Computed values

Q: What does DFT (r2SCAN) give for Mo4CuGeC2 [P-6m2, No. 187]?
A: The density of states within about 0.2 eV of the Fermi level is 0.556 states/eV per atom, the shear modulus (Hill average) is 87.17 GPa, the Young's modulus (Hill average) is 230.7 GPa, the elastic constant C11 is 343.3 GPa, the elastic constant C12 is 137.2 GPa and the elastic constant C13 is 179.8 GPa.